First-principles data

Calculations on Sr2SiS4 (Pnma) with r2SCAN+rVV10 shifted to the HSE06 gap yield a refractive index at long wavelengths of 2.00, an electronic permittivity of 4.01, a refractive index at 589 nm of 2.06, a birefringence at long wavelengths of 0.015, a birefringence at 589 nm of 0.015 and a Abbe number of 24.